Simulation summary

tetragonal Zr₃GeO₈ in I4̄2m, magnesium-for-germanium substitution, 1 in 4; r²SCAN; net spin moment of the cell: 2 μB; largest spin moment on one atom: 0.110 μB
monoclinic CdZn₅SSe₅ in Cm, neutral selenium vacancy defect (site 2 of 5), 36-atom cell, from the pure elements; HSE06; defect formation energy: 3.19 eV
Mg2Zn5STe6 in R3m, neutral Te vacancy (site 6 of 6), 42-atom cell, from the pure elements; optPBE-vdW (remark: doubtful: it includes the strain energy of another functional's geometry); defect formation energy: 2.76 eV
monoclinic Ba₅Ga₂Bi₅(110) slab in C2/m, 13.4 Å film; HISS; calculated band gap: 0.00 eV